r2SCAN+rVV10 gives a wurtzite-phase Al<sub>0.67</sub>Sc<sub>0.33</sub>N(0001) layer between two molybdenum (110) contacts held at the same potential (8 cation planes thick, ordered alloy with zigzag chains of the rarer cation, at +1% biaxial strain, bcc Mo strained to fit the film, abrupt single-domain model, at the interface that the polarization points toward) (remark: not checked against measurements) an areal density of N(film)–Mo(electrode) contacts of 1.2 per nm², a smallest interatomic separation between film-side N and electrode-side Mo of 2.68 Å, a mean contact distance d(N_film–Mo_electrode) of 2.68 Å, an areal density of Al(film)–Mo(electrode) contacts of 18.9 per nm², a smallest interatomic separation between film-side Al and electrode-side Mo of 2.74 Å and a mean contact distance d(Al_film–Mo_electrode) of 2.98 Å.